DFT results

| formula | symmetry | case | method | strain-induced change in total energy [meV/atom] | average in-plane stress (tensile positive) [GPa] |
|---|---|---|---|---|---|
| Nb4AsP3 | Cm | +2% biaxial strain in the (001) plane | DFT-LDA | 11.87 | 5.992 |
| W3MoS8 | P-6m2 | -1.5% biaxial strain in the (0001) plane | GFN1-xTB (tight binding) | 5.594 | -3.589 |
| HfWN₂ | P6̄m2, hexagonal | biaxially strained by -1% in the (101̄0) plane | SevenNet-l3i5 (machine-learned potential) | 3.097 | -4.278 |
| Ni₂Cu₅ | C2/m, monoclinic | biaxially strained by +2.4% in the (001) plane | EAM (force field) | 7.070 | 3.711 |